Calculated properties

When Sc5HfN6 in #12 is calculated with PET-OMat-S (machine-learned potential), the volume is 12 Å³ per atom.
When Nb5Mo in #65 is calculated with MACE-MPA-0 (machine-learned potential), the volume is 18 Å³ per atom.
When ZnGa2Po4 in #121 is calculated with DFT-PBEsol, the volume is 32 Å³ per atom.
When Co8Au in #139 is calculated with DFT-PBEsol, the volume is 11 Å³ per atom.
We ran hybrid DFT (HSE06) on Ni3ZnO7 in #148 and found that its volume is 10 Å³ per atom.
When TiNb5Ni9 in #8 is calculated with DFT (r2SCAN), the volume is 13 Å³ per atom.
When Ca6SiGeO2 in Fm-3m is calculated with MS2, the volume is 21 Å³ per atom.
We ran DFT-PBEsol on DyNi2Si2 in I4/mmm and found that its volume is 15 Å³ per atom.